1. amorphous InGaZnO4, O atom (bonded to 1 Ga and 3 Zn; 2.73 Å from the defect) at an O vacancy (charge 0; the missing O was bonded to 1 In, 1 Ga and 1 Zn; nearest metals In at 1.4 Å, Ga at 1.6 Å, Zn at 2.3 Å, Zn at 2.8 Å and Zn at 3.0 Å): r2SCAN (remark: such values missed their lab check; a learned potential made the glass; the sign means little, as η is near 1) C_Q(¹⁷O) -2.41 MHz, EFG asymmetry parameter η 0.95
2. amorphous In-Zn-O with In:Zn = 1:1, O atom (bonded to 3 In and 1 Zn; 3.94 Å from the defect) at interstitial H (charge +1; as a hydroxyl; nearest metals Zn at 2.5 Å, Zn at 2.5 Å, In at 2.8 Å, In at 2.9 Å and In at 3.1 Å): LAK on r²SCAN geometries (remark: such values missed their lab check; a learned potential made the glass; the sign means little, as η is near 1) C_Q(¹⁷O) -2.33 MHz
3. Ga₂O₃ in the amorphous state, O atom (bonded to 4 Ga at 1.86 to 2.23 Å), defect-free, quenched sample 1: LAK on r²SCAN geometries (remark: such values missed their lab check; a learned potential made the glass) C_Q(¹⁷O) 4.60 MHz
4. non-crystalline In–Ga–Zn oxide with [In]:[Ga]:[Zn] = 2:1:1, O atom (bonded to 3 In and 1 Ga; 2.87 Å from the defect) at an O vacancy (charge +2; the missing O was bonded to 2 In and 1 Ga; nearest metals In at 2.2 Å, Ga at 2.9 Å, Zn at 3.2 Å, In at 3.4 Å and Ga at 3.8 Å): r2SCAN (remark: such values missed their lab check; a learned potential made the glass) C_Q(¹⁷O) -3.53 MHz, EFG asymmetry parameter η 0.33